InAl5As6 (P-3m1); PBE; formation enthalpy -0.2 eV atom⁻¹
spinel ZnRh2O4; LDA; formation enthalpy -1.2 eV atom⁻¹
hexagonal Rb3Sb (P63/mmc); PW91 (remark: doubtful: it includes the strain energy of another functional's geometry); formation enthalpy -0.5 eV atom⁻¹
GeSiN2O (P21); PBEsol; formation enthalpy -1.1 eV atom⁻¹